Computed values

Calculations on Rb3H3P2O8 [C2/m] with r2SCAN yield an energy offset between the first and second valence bands of 0.00 eV.

Calculations on UCrAlO6 [P-31c] with r²SCAN+U yield a magnitude of C_Q(Cr) of 2.44 MHz, a highest NQR transition frequency for Cr of 1.22 MHz, a zz component of the O electric-field-gradient tensor in its principal axis system of -4.65 ×10²¹ V/m², an O quadrupolar asymmetry parameter η_Q of 0.71, a magnitude of C_Q(O) of 2.88 MHz and a highest NQR transition frequency for O of 0.798 MHz.